Relaxed structures from a DFT study of AlClF adsorbed on Al-terminated NiAl(100)

They can include metastable forms and reference structures, such as a clean host or a free molecule. Learned potentials proposed many of the starting structures, and made any amorphous part.

A slab (Al49ClFNi36), relaxed in rev-vdW-DF2 with the first 48 atoms held:
87
Lattice="10.3862 0 0 -3.9947 9.5872 0 0 0 25" pbc="T T F"
Al 1.997 0.4 6
Al 5.992 1.198 6
Al -0.399 1.997 6
Al 3.595 2.796 6
Al 7.59 3.595 6
Al 1.198 4.394 6
Al 5.193 5.193 6
Al -1.198 5.992 6
Al 2.796 6.791 6
Al 6.791 7.59 6
Al 0.399 8.389 6
Al 4.394 9.188 6
Ni 0 0 7.44
Ni 3.995 0.799 7.44
Ni 7.989 1.598 7.44
Ni 1.598 2.397 7.44
Ni 5.593 3.196 7.44
Ni -0.799 3.995 7.44
Ni 3.196 4.794 7.44
Ni 7.19 5.593 7.44
Ni 0.799 6.392 7.44
Ni 4.794 7.19 7.44
Ni -1.598 7.989 7.44
Ni 2.397 8.788 7.44
Al 1.997 0.4 8.881
Al 5.992 1.198 8.881
Al -0.399 1.997 8.881
Al 3.595 2.796 8.881
Al 7.59 3.595 8.881
Al 1.198 4.394 8.881
Al 5.193 5.193 8.881
Al -1.198 5.992 8.881
Al 2.796 6.791 8.881
Al 6.791 7.59 8.881
Al 0.399 8.389 8.881
Al 4.394 9.188 8.881
Ni 0 0 10.321
Ni 3.995 0.799 10.321
Ni 7.989 1.598 10.321
Ni 1.598 2.397 10.321
Ni 5.593 3.196 10.321
Ni -0.799 3.995 10.321
Ni 3.196 4.794 10.321
Ni 7.19 5.593 10.321
Ni 0.799 6.392 10.321
Ni 4.794 7.19 10.321
Ni -1.598 7.989 10.321
Ni 2.397 8.788 10.321
Al 1.991 0.398 11.791
Al 5.977 1.232 11.753
Al -0.408 1.975 11.77
Al 3.586 2.804 11.794
Al 7.581 3.576 11.766
Al 1.212 4.393 11.764
Al 5.195 5.179 11.781
Al -1.191 5.995 11.753
Al 2.803 6.791 11.757
Al 6.808 7.588 11.774
Al 0.379 8.399 11.773
Al 4.413 9.193 11.775
Ni 2.387 8.842 13.109
Ni -0.794 3.974 13.19
Ni 7.242 5.563 13.199
Ni 0.821 6.409 13.177
Ni 4.783 7.192 13.197
Ni 4.012 0.783 13.29
Ni 7.962 1.555 13.279
Ni 1.536 2.414 13.253
Ni 5.577 3.201 13.332
Ni 3.195 4.846 13.315
Ni -1.577 7.976 13.299
Ni 6.386 9.546 13.316
Al 2.009 0.41 14.619
Al 5.98 1.216 14.626
Al -0.441 1.984 14.614
Al 3.537 2.807 14.605
Al 7.625 3.601 14.594
Al 1.168 4.431 14.607
Al 5.228 5.23 14.627
Al -1.163 5.959 14.602
Al 2.78 6.869 14.642
Al 6.797 7.526 14.612
Al 0.427 8.322 14.702
Al 4.393 9.112 14.713
F 6.043 0.904 16.429
Al 2.417 8.655 16.614
Cl 2.459 8.36 18.714

A slab (Al49ClFNi36), relaxed in rev-vdW-DF2 with the first 48 atoms held:
87
Lattice="10.3862 0 0 -3.9947 9.5872 0 0 0 25" pbc="T T F"
Al 1.997 0.4 6
Al 5.992 1.198 6
Al -0.399 1.997 6
Al 3.595 2.796 6
Al 7.59 3.595 6
Al 1.198 4.394 6
Al 5.193 5.193 6
Al -1.198 5.992 6
Al 2.796 6.791 6
Al 6.791 7.59 6
Al 0.399 8.389 6
Al 4.394 9.188 6
Ni 0 0 7.44
Ni 3.995 0.799 7.44
Ni 7.989 1.598 7.44
Ni 1.598 2.397 7.44
Ni 5.593 3.196 7.44
Ni -0.799 3.995 7.44
Ni 3.196 4.794 7.44
Ni 7.19 5.593 7.44
Ni 0.799 6.392 7.44
Ni 4.794 7.19 7.44
Ni -1.598 7.989 7.44
Ni 2.397 8.788 7.44
Al 1.997 0.4 8.881
Al 5.992 1.198 8.881
Al -0.399 1.997 8.881
Al 3.595 2.796 8.881
Al 7.59 3.595 8.881
Al 1.198 4.394 8.881
Al 5.193 5.193 8.881
Al -1.198 5.992 8.881
Al 2.796 6.791 8.881
Al 6.791 7.59 8.881
Al 0.399 8.389 8.881
Al 4.394 9.188 8.881
Ni 0 0 10.321
Ni 3.995 0.799 10.321
Ni 7.989 1.598 10.321
Ni 1.598 2.397 10.321
Ni 5.593 3.196 10.321
Ni -0.799 3.995 10.321
Ni 3.196 4.794 10.321
Ni 7.19 5.593 10.321
Ni 0.799 6.392 10.321
Ni 4.794 7.19 10.321
Ni -1.598 7.989 10.321
Ni 2.397 8.788 10.321
Al 1.184 4.387 11.744
Al 2.8 6.804 11.742
Al 0.397 8.401 11.748
Al 2.003 0.403 11.764
Al 6.002 1.204 11.778
Al -0.412 1.998 11.789
Al 3.62 2.797 11.764
Al 7.587 3.593 11.784
Al 5.206 5.175 11.773
Al -1.216 5.983 11.757
Al 6.787 7.582 11.767
Al 4.392 9.199 11.794
Ni -0.003 0.007 13.226
Ni 1.634 2.418 13.184
Ni 3.157 4.821 13.179
Ni 0.803 6.385 13.15
Ni 4.787 7.16 13.201
Ni -1.603 7.988 13.185
Ni 2.385 8.788 13.242
Ni 4.003 0.802 13.287
Ni 5.619 3.166 13.326
Ni -0.813 3.992 13.266
Ni 7.184 5.602 13.324
Ni 8 1.611 13.37
Al 2.007 0.387 14.61
Al 5.957 1.137 14.647
Al 3.565 2.838 14.599
Al 7.602 3.658 14.65
Al 1.196 4.425 14.586
Al 5.133 5.195 14.6
Al -1.157 6.032 14.584
Al 2.77 6.79 14.587
Al 6.792 7.616 14.62
Al 0.379 8.338 14.569
Al -0.234 2.008 14.68
Al 4.417 9.079 14.687
Al 8.305 1.477 16.424
F 7.741 3.323 16.439
Cl 5.969 1.126 16.988

A slab (Al49ClFNi36), relaxed in rev-vdW-DF2 with the first 48 atoms held:
87
Lattice="10.3862 0 0 -3.9947 9.5872 0 0 0 25" pbc="T T F"
Al 1.997 0.4 6
Al 5.992 1.198 6
Al -0.399 1.997 6
Al 3.595 2.796 6
Al 7.59 3.595 6
Al 1.198 4.394 6
Al 5.193 5.193 6
Al -1.198 5.992 6
Al 2.796 6.791 6
Al 6.791 7.59 6
Al 0.399 8.389 6
Al 4.394 9.188 6
Ni 0 0 7.44
Ni 3.995 0.799 7.44
Ni 7.989 1.598 7.44
Ni 1.598 2.397 7.44
Ni 5.593 3.196 7.44
Ni -0.799 3.995 7.44
Ni 3.196 4.794 7.44
Ni 7.19 5.593 7.44
Ni 0.799 6.392 7.44
Ni 4.794 7.19 7.44
Ni -1.598 7.989 7.44
Ni 2.397 8.788 7.44
Al 1.997 0.4 8.881
Al 5.992 1.198 8.881
Al -0.399 1.997 8.881
Al 3.595 2.796 8.881
Al 7.59 3.595 8.881
Al 1.198 4.394 8.881
Al 5.193 5.193 8.881
Al -1.198 5.992 8.881
Al 2.796 6.791 8.881
Al 6.791 7.59 8.881
Al 0.399 8.389 8.881
Al 4.394 9.188 8.881
Ni 0 0 10.321
Ni 3.995 0.799 10.321
Ni 7.989 1.598 10.321
Ni 1.598 2.397 10.321
Ni 5.593 3.196 10.321
Ni -0.799 3.995 10.321
Ni 3.196 4.794 10.321
Ni 7.19 5.593 10.321
Ni 0.799 6.392 10.321
Ni 4.794 7.19 10.321
Ni -1.598 7.989 10.321
Ni 2.397 8.788 10.321
Al 1.997 0.424 11.774
Al 5.99 1.178 11.767
Al -0.408 2.003 11.771
Al 3.584 2.784 11.759
Al 7.596 3.591 11.753
Al 1.19 4.405 11.781
Al 5.183 5.199 11.75
Al -1.19 5.986 11.764
Al 2.805 6.794 11.791
Al 6.792 7.588 11.769
Al 0.429 8.392 11.762
Al 4.382 9.178 11.788
Ni 7.959 1.615 13.227
Ni 5.581 3.185 13.173
Ni 3.223 4.759 13.216
Ni 7.171 5.583 13.169
Ni -1.565 8.03 13.153
Ni -3.973 9.558 13.2
Ni 3.986 0.779 13.273
Ni 1.573 2.425 13.263
Ni -0.819 4 13.292
Ni 0.777 6.425 13.295
Ni 4.849 7.178 13.304
Ni 2.395 8.772 13.35
Al 5.986 1.232 14.604
Al -0.429 1.971 14.6
Al 3.605 2.787 14.6
Al 7.551 3.609 14.606
Al 1.202 4.423 14.62
Al 5.215 5.153 14.603
Al -1.278 6.021 14.593
Al 2.83 6.74 14.609
Al 4.434 9.203 14.624
Al 1.956 0.462 14.694
Al 6.857 7.563 14.707
Al 0.377 8.4 14.655
Al -2.172 8.517 16.786
Cl 0.189 8.18 16.956
F -2.604 8.543 18.397

A slab (Al49ClFNi36), relaxed in rev-vdW-DF2 with the first 48 atoms held:
87
Lattice="10.3862 0 0 -3.9947 9.5872 0 0 0 25" pbc="T T F"
Al 1.997 0.4 6
Al 5.992 1.198 6
Al -0.399 1.997 6
Al 3.595 2.796 6
Al 7.59 3.595 6
Al 1.198 4.394 6
Al 5.193 5.193 6
Al -1.198 5.992 6
Al 2.796 6.791 6
Al 6.791 7.59 6
Al 0.399 8.389 6
Al 4.394 9.188 6
Ni 0 0 7.44
Ni 3.995 0.799 7.44
Ni 7.989 1.598 7.44
Ni 1.598 2.397 7.44
Ni 5.593 3.196 7.44
Ni -0.799 3.995 7.44
Ni 3.196 4.794 7.44
Ni 7.19 5.593 7.44
Ni 0.799 6.392 7.44
Ni 4.794 7.19 7.44
Ni -1.598 7.989 7.44
Ni 2.397 8.788 7.44
Al 1.997 0.4 8.881
Al 5.992 1.198 8.881
Al -0.399 1.997 8.881
Al 3.595 2.796 8.881
Al 7.59 3.595 8.881
Al 1.198 4.394 8.881
Al 5.193 5.193 8.881
Al -1.198 5.992 8.881
Al 2.796 6.791 8.881
Al 6.791 7.59 8.881
Al 0.399 8.389 8.881
Al 4.394 9.188 8.881
Ni 0 0 10.321
Ni 3.995 0.799 10.321
Ni 7.989 1.598 10.321
Ni 1.598 2.397 10.321
Ni 5.593 3.196 10.321
Ni -0.799 3.995 10.321
Ni 3.196 4.794 10.321
Ni 7.19 5.593 10.321
Ni 0.799 6.392 10.321
Ni 4.794 7.19 10.321
Ni -1.598 7.989 10.321
Ni 2.397 8.788 10.321
Al 2.006 0.395 11.764
Al 6.026 1.2 11.774
Al -0.42 2.002 11.754
Al 3.601 2.784 11.767
Al 7.575 3.598 11.793
Al 1.173 4.413 11.766
Al 5.191 5.176 11.767
Al -1.219 5.998 11.783
Al 2.797 6.777 11.752
Al 6.799 7.604 11.777
Al 0.404 8.383 11.765
Al 4.414 9.194 11.767
Ni 1.563 2.426 13.149
Ni 4.046 0.802 13.198
Ni 3.164 4.741 13.18
Ni 0.786 6.402 13.249
Ni 4.797 7.171 13.209
Ni 2.442 8.745 13.196
Ni 0.034 0.055 13.283
Ni 8.036 1.6 13.315
Ni 5.543 3.155 13.309
Ni -0.803 3.991 13.278
Ni 7.122 5.625 13.272
Ni -1.575 8.021 13.293
Al 2.071 0.467 14.598
Al 6.028 1.145 14.621
Al 7.559 3.623 14.605
Al 5.116 5.176 14.614
Al -1.229 5.994 14.605
Al 2.812 6.756 14.59
Al 6.781 7.635 14.614
Al 0.451 8.403 14.611
Al 4.408 9.147 14.593
Al -0.37 2.03 14.651
Al 3.544 2.753 14.716
Al 1.203 4.461 14.693
Al 1.919 3.1 16.789
Cl -0.136 1.881 16.954
F 2.299 3.277 18.404

A slab (Al49ClFNi36), relaxed in rev-vdW-DF2 with the first 48 atoms held:
87
Lattice="10.3862 0 0 -3.9947 9.5872 0 0 0 25" pbc="T T F"
Al 1.997 0.4 6
Al 5.992 1.198 6
Al -0.399 1.997 6
Al 3.595 2.796 6
Al 7.59 3.595 6
Al 1.198 4.394 6
Al 5.193 5.193 6
Al -1.198 5.992 6
Al 2.796 6.791 6
Al 6.791 7.59 6
Al 0.399 8.389 6
Al 4.394 9.188 6
Ni 0 0 7.44
Ni 3.995 0.799 7.44
Ni 7.989 1.598 7.44
Ni 1.598 2.397 7.44
Ni 5.593 3.196 7.44
Ni -0.799 3.995 7.44
Ni 3.196 4.794 7.44
Ni 7.19 5.593 7.44
Ni 0.799 6.392 7.44
Ni 4.794 7.19 7.44
Ni -1.598 7.989 7.44
Ni 2.397 8.788 7.44
Al 1.997 0.4 8.881
Al 5.992 1.198 8.881
Al -0.399 1.997 8.881
Al 3.595 2.796 8.881
Al 7.59 3.595 8.881
Al 1.198 4.394 8.881
Al 5.193 5.193 8.881
Al -1.198 5.992 8.881
Al 2.796 6.791 8.881
Al 6.791 7.59 8.881
Al 0.399 8.389 8.881
Al 4.394 9.188 8.881
Ni 0 0 10.321
Ni 3.995 0.799 10.321
Ni 7.989 1.598 10.321
Ni 1.598 2.397 10.321
Ni 5.593 3.196 10.321
Ni -0.799 3.995 10.321
Ni 3.196 4.794 10.321
Ni 7.19 5.593 10.321
Ni 0.799 6.392 10.321
Ni 4.794 7.19 10.321
Ni -1.598 7.989 10.321
Ni 2.397 8.788 10.321
Al 2.006 0.371 11.762
Al 5.978 1.201 11.782
Al -0.422 1.989 11.774
Al 3.604 2.791 11.764
Al 7.581 3.601 11.772
Al 1.2 4.394 11.769
Al 5.199 5.189 11.753
Al -1.194 6.007 11.788
Al 2.787 6.798 11.75
Al 6.809 7.6 11.767
Al 0.4 8.379 11.791
Al 4.401 9.203 11.758
Ni 1.573 2.351 13.154
Ni -0.764 3.986 13.2
Ni 3.197 4.815 13.17
Ni 7.163 5.614 13.227
Ni 4.799 7.205 13.173
Ni 2.439 8.776 13.216
Ni 0.015 0.015 13.273
Ni 3.955 0.807 13.296
Ni 7.954 1.611 13.262
Ni 5.58 3.212 13.292
Ni 0.832 6.345 13.303
Ni -1.583 7.997 13.35
Al 5.968 1.184 14.62
Al 3.538 2.858 14.593
Al 7.602 3.632 14.6
Al 5.165 5.224 14.607
Al -1.196 5.949 14.624
Al 2.842 6.786 14.603
Al 6.758 7.583 14.604
Al 0.46 8.377 14.609
Al 4.407 9.182 14.599
Al 1.978 0.416 14.656
Al -0.473 2.011 14.694
Al 1.248 4.344 14.707
Al 0.892 2.725 16.785
Cl 2.11 0.674 16.957
F 0.698 3.109 18.397
